Formula; Symmetry; Functional; Volume [Å³ per atom]
Rh2CuSi; Fm-3m; GGA-PBEsol; 12.3
CaMoAsO6; P312; PET-OMat-S (machine-learned potential); 12.9